{"formula": "Ca2Ni4CuGe3", "sg": "P-4m2", "case": "neutral vacancy on the Ni sublattice (V_Ni) (site 1 of 3), 30-atom supercell, referenced to the pure elements", "xc": "MACE-MPA-0 (machine-learned potential)", "defect formation energy [eV]": 1.03}
{"formula": "Ti3IrRhIn3", "sg": "P-6", "case": "neutral Rh-on-In antisite, 24-atom cell, from the pure elements", "xc": "DFT-r2SCAN", "defect formation energy [eV]": -0.30}
{"formula": "CaFe2SiP", "sg": "I4mm", "case": "neutral vacancy on the Ca sublattice (V_Ca), 25-atom supercell, referenced to the pure elements", "xc": "r²SCAN+rVV10", "remark": "doubtful: the cells may be in different spin or electronic states, so their differences needn't come from the stated change", "defect formation energy [eV]": 2.53}
{"formula": "Cd3Zn3STe5", "sg": "P1", "case": "neutral antisite Zn on the Cd sublattice (Zn_Cd) (site 1 of 3), 24-atom supercell, referenced to the pure elements", "xc": "DFT-HSE06", "remark": "doubtful: it includes the strain energy of another functional's geometry", "defect formation energy [eV]": -0.07}
{"formula": "Sn2PtS4Se2", "case": "neutral vacancy on the Se sublattice (V_Se) (next to 1 Pt and 2 Sn) in a sheet, 27-atom supercell, referenced to the pure elements", "xc": "DFT-r2SCAN", "defect formation energy [eV]": 1.63}
{"formula": "La3ScPd12", "sg": "P4/mmm", "case": "neutral Pd vacancy (site 3 of 5), 32-atom cell, from the pure elements", "xc": "DFT-PBEsol", "defect formation energy [eV]": 1.39}
{"formula": "Al4TiGeO10", "sg": "Amm2", "case": "neutral antisite Ti on the Al sublattice (Ti_Al) (site 2 of 2), 48-atom supercell, referenced to the pure elements", "xc": "DFT-HSE06", "defect formation energy [eV]": 0.40}
{"formula": "WRuCo2", "sg": "P4/mmm", "case": "neutral vacancy on the Co sublattice (V_Co), 32-atom supercell, referenced to the pure elements", "xc": "r²SCAN+rVV10", "defect formation energy [eV]": 2.42}
{"formula": "Ti4TaV3C4", "sg": "R3m", "case": "neutral vacancy on the vanadium sublattice (v_V), 24-atom supercell, referenced to the pure elements", "xc": "DFT-HSE06", "remark": "doubtful: it includes the strain energy of another functional's geometry", "defect formation energy [eV]": 3.83}
{"formula": "CuGa5Te8", "sg": "C2", "case": "neutral vacancy on the Ga sublattice (V_Ga) (site 1 of 4), 42-atom supercell, referenced to the pure elements", "xc": "DFT-PBEsol", "remark": "doubtful", "defect formation energy [eV]": 1.89}
{"formula": "ordered InTe0.25Se0.375S0.375", "sg": "Pm", "case": "neutral vacancy on the In sublattice (V_In) (site 4 of 8), 32-atom supercell, referenced to the pure elements", "xc": "MACE-MPA-0+D3(BJ) (machine-learned potential)", "defect formation energy [eV]": 1.91}
{"formula": "SrAg2Si2", "sg": "I4/mmm", "case": "neutral vacancy on the Sr sublattice (V_Sr), 25-atom supercell, referenced to the pure elements", "xc": "DFT-r2SCAN", "defect formation energy [eV]": 4.05}
{"formula": "Sn2GeTe4", "sg": "P-1", "case": "neutral Kr interstitial, 35-atom cell, from the pure elements", "xc": "r²SCAN+rVV10+SOC", "remark": "doubtful: it includes the strain energy of another functional's geometry", "defect formation energy [eV]": 2.16}
{"formula": "Y3MoC3", "sg": "Cmcm", "case": "neutral antisite Y on the Mo sublattice (Y_Mo), 28-atom supercell, referenced to the pure elements", "xc": "DFT-r2SCAN", "defect formation energy [eV]": 2.39}
{"formula": "ScHfAl4", "sg": "F-43m", "case": "neutral antisite Sc on the Al sublattice (Sc_Al), 48-atom supercell, referenced to the pure elements", "xc": "BEEF-vdW", "remark": "doubtful: it includes the strain energy of another functional's geometry", "defect formation energy [eV]": 1.54}
{"formula": "PdSe6Cl2", "sg": "P21/c", "case": "neutral vacancy on the Se sublattice (V_Se) (site 3 of 3), 36-atom supercell, referenced to the pure elements", "xc": "MS-B86bl", "remark": "doubtful: it includes the strain energy of another functional's geometry", "defect formation energy [eV]": 0.31}
{"formula": "GaAl2BAs4", "sg": "Pmm2", "case": "neutral antisite As on the Al sublattice (As_Al), 64-atom supercell, referenced to the pure elements", "xc": "DFT-PBEsol", "defect formation energy [eV]": 2.36}
{"formula": "Au5SiSb", "sg": "P4/mmm", "case": "neutral N interstitial (N_i), 28-atom supercell, referenced to the pure elements", "xc": "MS1", "remark": "doubtful: it includes the strain energy of another functional's geometry", "defect formation energy [eV]": 2.61}
{"formula": "Cu3AlS4", "sg": "I-42m", "case": "neutral antisite Al on the Cu sublattice (Al_Cu) (site 1 of 2), 40-atom supercell, referenced to the pure elements", "xc": "DFT-HSE06", "remark": "doubtful: it includes the strain energy of another functional's geometry", "defect formation energy [eV]": -3.49}
{"formula": "Ba2ZrMoO6", "sg": "I4/mmm", "case": "neutral vacancy on the Ba sublattice (V_Ba), 30-atom supercell, referenced to the pure elements", "xc": "DFT-PBEsol", "remark": "doubtful", "defect formation energy [eV]": 3.79}
{"formula": "NbMoS2Se2", "sg": "P-6m2", "case": "neutral vacancy on the Mo sublattice (V_Mo), 24-atom supercell, referenced to the pure elements", "xc": "rev-vdW-DF2", "defect formation energy [eV]": 4.97}
{"formula": "Hf2InC MAX phase", "case": "neutral vacancy on the C sublattice (V_C), 32-atom supercell, referenced to the pure elements", "xc": "DFT-PBEsol", "defect formation energy [eV]": 3.53}
{"formula": "SrRhAs", "sg": "P63/mmc", "case": "neutral As self-interstitial (As_i), 24-atom supercell, referenced to the pure elements", "xc": "DFT-PBEsol", "defect formation energy [eV]": 0.17}
{"formula": "ordered Cd2Sn2.5Ge0.5O8", "sg": "P-1", "case": "neutral Ge self-interstitial (Ge_i), 26-atom supercell, referenced to the pure elements", "xc": "PBEsol+D3(BJ)", "remark": "doubtful: it includes the strain energy of another functional's geometry", "defect formation energy [eV]": 0.27}